{"formula": "EuFe2PAs", "sg": "I4mm, No. 107", "case": "-1.6% strain applied along the [100] axis", "xc": "PBE", "magnetic moment [μB per atom]": 1.4}